{"formula": "(010) orthorhombic FeB4 surface", "case": "film thickness 5.3 Å", "xc": "DFT (LDA)", "remark": "doubtful: it includes the strain energy of another functional's geometry", "E_surf [J/m²]": 4.32}
{"formula": "(110) θ-Al2O3 surface", "case": "film thickness 11.4 Å", "xc": "SevenNet-0 (machine-learned potential)", "E_surf [J/m²]": 1.80, "observed": "Al2O3 (phase not stated): mean surface energy = 0.905 J/m² (face)"}
{"formula": "(0001) rhombohedral Sb surface", "sg": "R-3m", "case": "film thickness 18.4 Å", "xc": "PBEsol+SOC", "remark": "doubtful: it includes the strain energy of another functional's geometry", "E_surf [J/m²]": 0.28}
{"formula": "(110) B1 TaC surface", "case": "film thickness 14.3 Å", "xc": "MACE-MPA-0 (machine-learned potential)", "E_surf [J/m²]": 2.64, "observed": "TaC (phase not stated): mean surface energy = 1.29 J/m² (1373 K)"}
{"formula": "titanium sulfide (TiS2)", "sg": "Pca21", "case": "(010)-oriented surface, film thickness 11.8 Å", "xc": "DFT-PBE", "E_surf [J/m²]": 0.27}
{"formula": "tin sulfide (SnS)", "sg": "Pnma", "case": "(010)-oriented surface, film thickness 6.0 Å", "xc": "PET-OMat-S (machine-learned potential)", "E_surf [J/m²]": 0.41}
{"formula": "(10-10) hexagonal NiTe surface", "case": "film thickness 3.4 Å", "xc": "DFT (LDA)", "remark": "doubtful: it includes the strain energy of another functional's geometry", "E_surf [J/m²]": 0.83}
{"formula": "(100) BiSi2NbO8 surface", "sg": "I-4m2", "case": "film thickness 10.3 Å", "xc": "MACE-MPA-0+D3(BJ) (machine-learned potential)", "E_surf [J/m²]": 0.68}
{"formula": "(110) intermetallic AgCuIn6 surface", "sg": "C2/m", "case": "film thickness 7.8 Å", "xc": "DFT-PBEsol", "E_surf [J/m²]": 0.48}
{"formula": "manganese iron telluride (Mn3FeTe4)", "sg": "P-3m1", "case": "(10-10)-oriented surface, film thickness 7.1 Å", "xc": "SevenNet-0 (machine-learned potential)", "E_surf [J/m²]": 0.36}
{"formula": "(010) Ga3InAsPSb2 surface", "sg": "Cm", "case": "film thickness 6.3 Å", "xc": "DFT-PBEsol", "E_surf [J/m²]": 0.59}
{"formula": "Cu2S", "sg": "P43212", "case": "(001) surface, 13.0 Å film", "xc": "PBEsol+D3(BJ)", "remark": "doubtful: it includes the strain energy of another functional's geometry", "E_surf [J/m²]": 1.14}
{"formula": "(010) ordered Ta0.5Nb0.5 surface", "sg": "Cmmm", "case": "film thickness 18.5 Å", "xc": "optB88-vdW", "remark": "doubtful: it includes the strain energy of another functional's geometry", "E_surf [J/m²]": 2.41}
{"formula": "scandium tantalum boride (ScTaB2)", "sg": "Pmn21", "case": "(100)-oriented surface, film thickness 6.3 Å", "xc": "PET-OMAD-S (machine-learned potential)", "E_surf [J/m²]": 2.96}
{"formula": "(100) NbTiGe2Si2 surface", "sg": "C2", "case": "film thickness 4.3 Å", "xc": "DFT-PBEsol", "remark": "doubtful: it includes the strain energy of another functional's geometry", "E_surf [J/m²]": 1.59}
{"formula": "(010) intermetallic TiMo surface", "sg": "Cmmm", "case": "film thickness 6.9 Å", "xc": "PET-OMat-S (machine-learned potential)", "E_surf [J/m²]": 1.99}
{"formula": "(11-20) V2ZrCN2 surface", "sg": "P3m1", "case": "film thickness 7.6 Å", "xc": "DFT-PBEsol", "E_surf [J/m²]": 2.43}
{"formula": "(10-10) 2H-AlN surface", "case": "film thickness 8.1 Å", "xc": "SevenNet-0 (machine-learned potential)", "E_surf [J/m²]": 2.06}
{"formula": "(010) orthorhombic BaCl2 surface", "case": "film thickness 7.0 Å", "xc": "PET-MAD-S 1.6 (machine-learned potential)", "E_surf [J/m²]": 0.36}
{"formula": "(110) CuAu-type BiNa surface", "case": "film thickness 12.0 Å", "xc": "PET-OMat-S (machine-learned potential)", "E_surf [J/m²]": 0.27}
{"formula": "magnesium cadmium zinc sulfide (MgCdZn2S4)", "sg": "R3m", "case": "(11-20)-oriented surface, film thickness 7.8 Å", "xc": "DFT-PBEsol", "E_surf [J/m²]": 0.45}
{"formula": "(10-11) hexagonal Lu2O3 surface", "case": "film thickness 8.1 Å", "xc": "DFT-PBEsol", "E_surf [J/m²]": 1.05}
{"formula": "(11-20) wurtzite HgTe surface", "sg": "P63mc", "case": "film thickness 9.2 Å", "xc": "DFT-PBEsol", "E_surf [J/m²]": 0.15}
{"formula": "(010) intermetallic CoPtNiAl3 surface", "sg": "Amm2", "case": "film thickness 4.1 Å", "xc": "DFT-PBEsol", "E_surf [J/m²]": 1.86}
{"formula": "β-FeB", "sg": "Pnma", "case": "(010) surface, 4.4 Å film", "xc": "DFT-PBE", "E_surf [J/m²]": 3.08}
{"formula": "NiAl", "sg": "C2/m", "case": "(100) surface, 5.3 Å film", "xc": "vdW-DF-C09", "remark": "doubtful: it includes the strain energy of another functional's geometry", "E_surf [J/m²]": 2.45}
{"formula": "iridium platinum germanide (IrPtGe2)", "sg": "Pmn21", "case": "(100)-oriented surface, film thickness 5.5 Å", "xc": "DFT-r2SCAN", "E_surf [J/m²]": 1.61}
{"formula": "B20 RuGe", "sg": "P213", "case": "(001) surface, 7.2 Å film", "xc": "WC", "remark": "doubtful: it includes the strain energy of another functional's geometry", "E_surf [J/m²]": 1.84}
{"formula": "(110) ordered Hf0.5Zr0.5N surface", "sg": "P4/mmm", "case": "film thickness 4.6 Å", "xc": "PET-OMAD-S (machine-learned potential)", "E_surf [J/m²]": 1.46}
{"formula": "tetragonal zircon BiVO4", "sg": "I41/amd", "case": "(110) surface, 7.7 Å film", "xc": "PW91", "remark": "doubtful: it includes the strain energy of another functional's geometry", "E_surf [J/m²]": 0.54}
{"formula": "MgF2", "sg": "Pa-3", "case": "(001) surface, 5.0 Å film", "xc": "PET-OMAD-S (machine-learned potential)", "E_surf [J/m²]": 0.79}
{"formula": "(0001) beta-Si3N4 surface", "case": "film thickness 7.3 Å", "xc": "PBEsol+D3(BJ)", "remark": "doubtful: it includes the strain energy of another functional's geometry", "E_surf [J/m²]": 3.39, "observed": "Si3N4 (phase not stated): mean surface energy = 1.8 J/m² (clean powder surface)"}